Simulation summary

## C9H14N2O2 (space group P21)
r²SCAN+rVV10 results
mean electron effective mass: 3.90 m_e

## Ga2PdRu (space group Fm-3m)
DFT-r2SCAN results
reflectance (450 nm): 43 %
reflectance (550 nm): 52 %
reflectance (633 nm): 45 %
reflectance (650 nm): 45 %

## YRuRh2B (space group P4/mmm)
DFT-r2SCAN results
interband ε2 (0.5 eV): 29
interband ε2 (0.75 eV): 29
interband ε2 (1 eV): 30
interband ε2 (1.25 eV): 21
interband ε2 (1.5 eV): 14
interband ε2 (2 eV): 18

## Ga2Rh3Y (space group P6/mmm)
DFT-r2SCAN results
electrons per atom (filled shells, Ga 4p): 2.1
band centre from the Fermi level (filled shells, Ga 4p): -3.38 eV

## MnSr2TlO5 (space group P4/mmm)
r²SCAN+U results
formation energy: -2.28 eV/atom

## GaPtSb (space group F-43m)
DFT-r2SCAN results
plasma frequency: 5.69 eV
rms Fermi velocity: 9.10 ×10⁵ m/s
resistivity times mean free path: 14.3 ×10⁻¹⁶ Ω m²

## GaPt3La2Ge4 (space group P-4m2)
DFT-r2SCAN results
mean interband ε2 from 800 to 2500 nm: 27

## CuAg5 (space group C2/m)
DFT-r2SCAN results
unscreened plasma energy of free electrons: 8.75 eV
least unscreened plasma energy over polarisations: 8.70 eV
plasmonic quality −ε1/ε2 at 633 nm: 11
sunlight absorbed by an opaque piece: 11 %
daylight through a 10 nm film: 58 %
width of hyperbolic range: 0.00 eV

## La3Rh7P2 (space group Cmmm)
DFT-r2SCAN results
states at the Fermi level: 0.45 per eV per atom

## PuMgK2Se4 (space group P2/m)
r²SCAN+rVV10 results
electrons per atom (filled shells, K 3p): 6.0
band centre from the valence band top (filled shells, K 3p): -13.26 eV
electrons per atom (filled shells, Pu 6d): 2.4
electrons per atom (filled shells, Pu 5f): 5.1
band centre from the valence band top (filled shells, Pu 5f): -1.17 eV
electrons per atom (filled shells, Se 4p): 4.9

## CaZnBr4 (space group Cmcm)
r²SCAN+rVV10 results
quadrupole coupling size (Zn): 14.7 MHz
highest NQR line (Zn): 4.35 MHz

## SnCaLiN (space group I4mm)
DFT-r2SCAN results
quadrupole coupling size (N): 2.78 MHz
highest NQR line (N): 2.08 MHz

## W3Sr2O10 (space group C2/m)
r²SCAN+U results
energy above hull: 86 meV/atom
density: 7.60 g/cm³

## Sr2SnO9P2 (space group C2/c)
DFT-r2SCAN results
field gradient Vzz (Sn): -23.0 ×10²¹ V/m²
field gradient's asymmetry (Sn): 0.04

## SrAg3F12 (space group R-3c)
DFT-r2SCAN results
net magnetic moment: 0.06 μB/atom

## UTh4O10 (space group R-3m)
r²SCAN+U results
electrons per atom (filled shells, U 5f): 2.7
band centre from the valence band top (filled shells, U 5f): -1.10 eV
electrons per atom (filled shells, O 2p): 4.7
band centre from the valence band top (filled shells, O 2p): -3.84 eV

## NbBaTlSe4 (space group P21/m)
r²SCAN+rVV10 results
energy above hull: 14 meV/atom
cohesive energy: 4.40 eV/atom
density: 5.52 g/cm³
formation energy with spin-orbit coupling: -1.209 eV/atom

## C14H12FeN2O6 (space group C2/c)
r²SCAN+rVV10 results
electron mass (along b): 4.8 m_e
electron mass (at 2° from [10−1]): 5.2 m_e
electron mass (at 28° from [101]): 14 m_e

## BaCoV2O8 (space group P-3)
r²SCAN+U results
shear modulus: 37.9 GPa
Young's modulus: 89.1 GPa
Poisson ratio: 0.18
density: 4.35 g/cm³
hydrostatic bulk modulus: 45.4 GPa
universal anisotropy index: 0.43

## GaAgCs2Cl6 (space group Fm-3m)
r²SCAN+rVV10 results
electrons per atom (filled shells, Ga 4p): 1.5
electrons per atom (filled shells, Cl 3p): 5.6
band centre from the valence band top (filled shells, Cl 3p): -2.08 eV

## CoZn3O4 (space group Pmn21)
r²SCAN+U results
mean electron effective mass: 0.26 m_e

## Cu(C2SO4F3)2·4H2O (space group P-1)
DFT-HSE06 results
calculated least direct gap: 4.89 eV

## C16H48Si8 (space group P-1)
r²SCAN+rVV10 results
shear modulus: 4.1 GPa
Young's modulus: 10.5 GPa
Poisson ratio: 0.28
density: 1.10 g/cm³
hydrostatic bulk modulus: 7.8 GPa
universal anisotropy index: 1.4

## Pd8YBaB2 (space group P6/mmm)
DFT-r2SCAN results
electrons per atom (filled shells, Ba 5p): 5.9
band centre from the Fermi level (filled shells, Ba 5p): -13.05 eV
electrons per atom (filled shells, Y 4d): 1.7
band centre from the Fermi level (filled shells, Y 4d): -3.51 eV
electrons per atom (filled shells, Pd 4d): 9.3
band centre from the Fermi level (filled shells, Pd 4d): -3.25 eV